Co1 Cu3 In6 in P3m1 by DFT-HSE06 -> computed band gap 0.00 eV
Cu1 In1 Mg2 Se4 in Cm, Hf replacing In, 1 of 6 replaced by DFT-HSE06 (remark: doubtful: it includes the strain energy of another functional's geometry) -> ΔE$_{sub}$ -0.29 eV